Crystal  Case  Theory  Remark  Result
clean Si(001)-(2×1) apart from the reaction site  reaction CH3* + H* → CH4(g) (recombinative desorption) at neighbouring atoms of two dimers in one row (Si-CH3 and Si-H), lateral cell area of 2.36 nm²  transition-state theory on RPBE//r2SCAN+rVV10  r2SCAN+rVV10 missed its lab check on barriers  log10 k (k in s⁻¹) at 400 °C -5.4; log10 k (k in s⁻¹) at 600 °C -1.2; log10 k (k in s⁻¹) at 800 °C 1.5; log10 k (k in s⁻¹) at 1000 °C 3.3
α-cristobalite SiO2(101) terminated by 4.9 non-geminal single silanol groups per nm²  reaction O-Hf(C5H5)(NMe2)2* + O3 → O-Hf(NMe2)2(C5H5O3)* (oxidant's insertion; following O-H* + HfCp(NMe2)3 → O-Hf(C5H5)(NMe2)2* + HNMe2; the grafted Hf is bonded to one O of the surface), lateral cell area of 1.63 nm²  transition-state theory on RPBE//r2SCAN+rVV10  not checked against measurements; a lower path may exist; a spin crossing wasn't calculated; an electron probably moves on adsorption; its electronic state is in doubt; one determinant describes ozone poorly; the surface has already gained unpaired spins  log10 of the surface reaction rate constant in s⁻¹, starting from the adsorbed state, at 100 °C 2.3; log10 of the surface reaction rate constant in s⁻¹, starting from the adsorbed state, at 200 °C 4.2; log10 of the surface reaction rate constant in s⁻¹, starting from the adsorbed state, at 300 °C 5.5; log10 of the surface reaction rate constant in s⁻¹, starting from the adsorbed state, at 400 °C 6.4
otherwise H-covered Si(001)-2×1  reaction H* + Br* → HBr(g) (recombinative desorption) at the two atoms of one dimer (Si-H and Ge-Br), 2.36 nm² cell  transition-state theory on r2SCAN+rVV10  this method missed its lab check on barriers; the products lie above the transition state; the saddle may be that of another motion  log10 k (k in s⁻¹) at 400 °C -4.4; log10 k (k in s⁻¹) at 600 °C -0.1; log10 k (k in s⁻¹) at 800 °C 2.6; log10 k (k in s⁻¹) at 1000 °C 4.5